First-principles data

According to DFT (r2SCAN), the 96 O atoms in amorphous InGaZnO₄ with a low mass density of 4.75 g cm⁻³ (pristine, quenched model 5) (remark: such values missed their lab check; a learned potential made the glass) has a mean absolute C_Q(¹⁷O) (all sites) of 3.96 MHz, an average absolute nuclear quadrupole coupling constant (C_Q) of ¹⁷O for the 66 sites with 3-fold metal coordination of 4.65 MHz and an average absolute nuclear quadrupole coupling constant (C_Q) of ¹⁷O for the 30 sites with 4-fold metal coordination of 2.44 MHz.